Simulation summary

compound	space group	system	method	result
rhombohedral HfZrSnS6	R3	at 0.5 GPa	rVV10	volume 23.0 Å³ per atom
trigonal YSc2S3	P-3m1	-	WC	elastic constant C33 154.4 GPa; elastic constant C44 91.83 GPa; Poisson's ratio (Hill average) 0.279; longitudinal speed of sound in a polycrystal 6.673 km/s; transverse speed of sound in a polycrystal 3.694 km/s; elastic Debye temperature 465.9 K
Ag2Al2SeS3	C2	-	PET-OMAD-S (machine-learned potential)	volume 21.5 Å³ per atom
tetragonal In2GaAl2As5	I-4m2	cell parameters taken from In2GaAl2P5	GW (G0W0 from HSE06)	calculated smallest direct gap 1.931 eV
rhombohedral ordered Ga0.5Al0.5N	R-3m	-	DFT (PBEsol)	calculated band gap 1.98 eV
MgZrZn	P4/nmm	+3.6% biaxial strain in the (001) plane	BEEF-vdW	volume 20.1 Å³ per atom
BaSeBr	Immm	-4.5% uniaxial strain along [010], other dimensions held	HSE06 hybrid DFT	calculated smallest direct gap 2.714 eV
orthorhombic TiNiGe	Pnma	(001) plane strained biaxially by +1.5%	r2SCAN meta-GGA	longest distance from Ti to its first shell of neighbours 3.022 Å; strain normal to the (001) plane -1.103 %
rhombohedral Ge9C	R3m	-1.6% uniaxial deformation along [0001]	r2SCAN meta-GGA	lattice constant a 3.894 Å; lattice constant c 46.80 Å; density 5.396 g/cm³; mean distance to the nearest neighbour 2.308 Å; shortest distance from Ge to its first shell of neighbours 1.976 Å; longest distance from Ge to its first shell of neighbours 2.427 Å
orthorhombic Sc2TiS4	Cmmm	-	HSE06 hybrid DFT	lowest optical phonon at the zone centre (negative if imaginary) 108.1 cm⁻¹
chalcopyrite BeGeN2	-	-	revTPSS	mean electron mass 0.36 electron masses
Co4Rh	I4/m	+2% biaxial strain in the (001) plane, other dimensions held	PBEsol+SOC	net moment 1.55 μB per atom